First-principles data

Q: What does PBEsol give for In₃Ga₄BSb₈ in P3m1 (under uniaxial strain of -2.4% in the [112̄0] direction)?
A: The cell volume per atom is 28.9 Å3/atom.

Q: What does MACE-MPA-0 (machine-learned potential) give for Sc4AsTe4 in I4/m?
A: The cell volume per atom is 27.2 Å3/atom.